First-principles data

r2SCAN meta-GGA run on ScCoPdAl in F-43m, (110) surface, 4.3 Å film (remark: doubtful) finished: work function Φ = 3.69 eV
r2SCAN meta-GGA run on Hf3Mn2Ir in P4/mmm finished: net magnetization = 0.10 μ_B/atom
GGA-PBEsol run on Mg2AgGaS4(100) in I-42m, 14.2 Å film finished: ionization energy = 6.29 eV
HSE06 hybrid DFT run on Pt8Sb in I4/mmm finished: calculated bandgap = 0.00 eV
HSE06 hybrid DFT run on ordered In0.125Ga0.875P0.75As0.25 in Cm, neutral phosphorus-on-arsenic antisite defect (P(As)) (site 2 of 2), 32-atom cell finished: calculated largest spacing between adjacent energy levels near the Fermi level = 2.009 eV, calculated gap between the highest occupied and lowest unoccupied levels = 2.009 eV
HSE06 hybrid DFT run on Ca2AgAl7 in P4mm, lead dopant on a silver site (Pb(Ag)), 1 in 4 (remark: doubtful) finished: substitution energy = 1.03 eV
HSE06 hybrid DFT run on Ti5Mo3 in Pmm2, neutral Mo-on-Ti antisite (site 4 of 4), 32-atom cell finished: average DOS within approximately ±0.4 eV of the Fermi level = 1.011 states/eV per atom
BEEF-vdW run on AuCu2 in P63/mmc, neutral copper vacancy (V(Cu)) (12-fold site), 36-atom cell finished: average DOS within approximately ±0.4 eV of the Fermi level = 0.299 states/eV per atom
MS-PBEl run on Ti3Cr2N5(001) in Immm, 14.6 Å film finished: work function Φ = 3.07 eV
GGA-PBEsol run on NpAsTe(100) in P4/nmm, 8.1 Å film finished: average DOS within approximately ±0.2 eV of the Fermi level = 2.692 states/eV per atom, spin polarization ratio near the Fermi energy = 89.67 %
HSE06 hybrid DFT run on alpha-Cu3V2O8 finished: largest atomic spin magnetic moment = 0.761 Bohr magnetons
HSE06 hybrid DFT run on SrPdAg in Imma finished: average DOS within approximately ±0.4 eV of the Fermi level = 0.264 states/eV per atom, G_VRH = 24.53 GPa, VRH-averaged elastic modulus E = 64.93 GPa, ν_VRH = 0.323, polycrystalline longitudinal sound velocity = 3.539 km/s, v_t (polycrystal) = 1.808 km/s